First-principles data

* Si dangling bond (backed by three O) with added F near the interface of SiO2 on Si(001) (model 4), 3.3 Å into the a-SiO2 from interface 1: HISS (remark: one site in one model; shallow levels aren't counted; a lower structure may be missing) stable charge across the gap of Si 0.00 e